## bare W(110) surface relative to amorphous SiO2 with 4.1 OH nm⁻², initial uptake of Hf(NO3)4 after the inhibitor acetic acid (100 Pa; a full layer wherever it stays), precursor gas at 10 Pa
transition-state theory on rev-vdW-DF2//r2SCAN+rVV10 (no better than guessing on published processes) results
remark: this method missed its lab check on sticking probabilities; first steps on ideal surfaces, not a film's selectivity; one patch of a glass that a learned potential made; the slab has a lower form; this approach missed its lab check on selectivity; uptake on W(110) is rough
log10 of the relative uptake rate on W(110) versus SiO2 at 150 °C: 10.4